DFT results

formula & symmetry & system & method & remark & result \\
\hline
corundum (Al$_2$O$_3$) & - & $\mathrm{Zn_{Al}}$–$\mathrm{C_{Al}}$ pair, charge +2, spin 1, about C1 symmetry, nucleus: O with 3 Al at 1.79 to 1.88 Å, 2.51 Å from the atom with the most spin & r2SCAN on HSE06 geometries & in a test radical the isotropic part was over 25% off the all-electron value & isotropic ¹⁷O HFCC -12.0 MHz; uniaxial hyperfine constant b of the oxygen-17 nucleus (A∥ = a + 2b) -6.77 MHz \\
monoclinic ZrO$_2$ & - & $\mathrm{La_{Zr}}$–$\mathrm{Hf_{Zr}}$ pair, charge 0, spin 1/2, about C1 symmetry, nucleus: O with 3 Zr at 2.06 to 2.16 Å, 4.96 Å from the atom with the most spin & DD-PBE0 on HSE06 geometries & a lower, rearranged state exists & isotropic ¹⁷O HFCC -1.86 MHz; uniaxial hyperfine constant b of the oxygen-17 nucleus (A∥ = a + 2b) -2.56 MHz; quadrupolar coupling constant χ of oxygen-17 -0.65 MHz; Voronoi spin population of the atom 0.014 electrons \\
Hf1 O2 & Pca2$_1$ & $\mathrm{O_{i}}$–$\mathrm{O_{i}}$ pair, charge -1, spin 1/2, about C1 symmetry, nucleus: O with 3 Hf at 2.04 to 2.17 Å, 2.51 Å from the atom with the most spin & DD-PBE0 on HSE06 geometries & this charge is never the stable one; the electron may be partly the host's own & isotropic ¹⁷O HFCC -6.50 MHz; uniaxial hyperfine constant b of the oxygen-17 nucleus (A∥ = a + 2b) -5.79 MHz; quadrupolar coupling constant χ of oxygen-17 1.83 MHz; Voronoi spin population of the atom 0.032 electrons \\